First-principles data

According to DFT-HSE06, a regular Si-Si bond with added S near the interface of SiO2 on Si(001) (model 3) (1.6 Å into the Si from interface 1) (remark: one site in one model; shallow levels aren't counted) has a single stable charge state over the full range of EF in the Si gap of 0.00 e.